First-principles data

DD-PBE0 on HSE06 geometries predicts that the vacancy–Sc complex (V_C–Sc_Si) in 4H-carborundum (4H polytype, charge 0, spin 1/2, on the hexagonal site of C and the quasi-cubic site of Si, about Cs symmetry, nucleus: C with 4 Si at 1.88 to 1.92 Å and 1 Sc at 2.91 Å, 1.88 Å from the atom with the most spin) has an isotropic ¹³C hyperfine coupling constant of 34.7 MHz, an anisotropic ¹³C HFC A_aniso (A∥ = A_iso + 2A_aniso) of 6.41 MHz and a Voronoi spin population of the atom of 0.068 electrons.